First-principles data

Formula & System & Method & Remark & Activation barrier [eV] & Reverse barrier (from the adsorbed products) [eV] & Overall barrier (largest rise from any state to a later one, desorption included) [eV] \\
\hline
amorphous SiO$_2$ with 4.1 × 10¹⁴ OH groups/cm² & reaction O-H* + O-Ti(OEt)3* → (O)2Ti(OEt)2* + EtOH (later ligand exchange; following O-H* + Ti(OEt)4 → O-Ti(OEt)3* + EtOH; the grafted Ti is bonded to one O of the surface), in-plane supercell area of 1.45 nm² & rev-vdW-DF2//r2SCAN+rVV10 & r2SCAN+rVV10 missed its lab check on barriers; may be largely strain; one patch of a glass that a learned potential made & 0.69 & 0.51 & 1.12 \\